DFT results

When [Ru(C6H5N3)(H2O)5]²⁺(aq) (octahedral, singlet, ligand bound by 1 ring N, protonated at ring N; ligand, in any protonation state: benzotriazole) is calculated with B3LYP-D4/C-PCM with 12 explicit outer waters, the mean Ru–N_ring bond distance is 2.012 angstrom, the average Ru–Ow bond distance is 2.154 angstrom, the no. of H-bonds donated to outer H₂O is 10 and the number of H-bonds accepted from outer-shell waters is 4.